Computed values

1. Ba2SrO3 (Immm, #71), under uniaxial strain of -1.5% in the [010] direction: DFT-PBEsol static ε_r 68.0
2. BaSn3O4 (P-62c): DFT-PBEsol static ε_r 14.9
3. BaAcGaO4 (I4mm, #107): DFT-PBEsol static ε_r 26.7
4. ScS2 (C2/m, #12): DFT-PBEsol static ε_r 14.7
5. Sn2SeS3 (R-3m): DFT-PBEsol (remark: doubtful) static ε_r 14.6
6. double perovskite Ba2YSbO6 (Fm-3m): r²SCAN+D3(BJ) static ε_r 20.9; vs lab value: static permittivity 25 (cubic)
7. Mg2GaSbN4 (Pmn21, #31): DFT-r2SCAN static ε_r 9.1
8. ZnZrF6 (R-3, #148), under uniaxial strain of +1.6% in the [0001] direction: DFT-PBEsol static ε_r 7.2